Calculations on an In atom (bonded to 5 O; 3.70 Å from the defect) at an O vacancy (charge +2; the missing O was bonded to 2 In and 2 Ga; nearest metals Ga at 2.3 Å, Ga at 2.3 Å, In at 2.4 Å, In at 2.4 Å and In at 3.6 Å) in amorphous oxide of In and Ga in the atomic ratio 2:1 with r2SCAN (remark: not checked against measurements; a learned potential made the glass; without the cell's charged background, about 0.2 eV higher per unit of positive charge; with the core hole its sign may differ) yield an initial-state In 1s binding energy relative to the average for indium in the defect-free film of -0.03 eV and an initial-state ΔBE(In 1s) vs. the same atom without the defect of 0.05 eV.

Calculations on one triplet O2 molecule in non-crystalline GeS2 (at the bottleneck of one simulation cell, centered 2.42 Å from the nearest atom of the unperturbed glass, shortest guest–host contact O···S 2.94 Å) with r2SCAN+rVV10 (remark: not checked against measurements; a learned potential made the glass; the search can miss sites where the gas takes an electron or reacts; the top is approximate, as no saddle converged) yield an overall permeation barrier along the optimal minimum-energy path (MEP) through the glass, referenced to the isolated gas species of 0.35 eV, a migration energy E_m (deepest site to the peak of the lowest-barrier path across the glass) of 0.61 eV and a ZPVE contribution to the permeation energy barrier of 0.03 eV.

Calculations on a surface Ti atom (bonded to 4 O, and to O of the adsorbate; 1.6 Å below the adsorbate-free surface's top heavy atom) beside the adsorbed product of the step OH* + HCOOH → O2CH* + H2O on hydroxylated (001) face of anatase-phase TiO2 bearing 4.7 terminal OH groups per square nanometer (at a coverage of 0.78/nm²) with HSE06 ΔSCF on r2SCAN+rVV10 geometries (remark: the real surface's full reconstruction is left out; its calibration, in a metal, may not carry over; the product may have lower forms; less sure for a transition metal in a compound) yield a Ti 2p3/2 binding energy (referenced to the vacuum level of the adsorbate-free surface, calibrated to one measured line) of 463.38 eV.

Calculations on the aqueous cleavage of the Hf-O bond of HfF3-OSi(OH)3 (a cluster model of a silicate of Hf) by water (3 further explicit waters, in pure water, hydrolysis) with B3LYP-D4/C-PCM (remark: this method missed its lab check; the metal has fewer neighbors than in many solids, so may react far more easily than its film; the metal may hold too few waters; ωB97M-V's barriers on metals are below measured ones; forms with a further bridge, which can be much lower, were left out) yield a G(top) − G(bottom) at 25 °C for the two points that set the ωB97M-V barrier of 73.6 kJ/mol.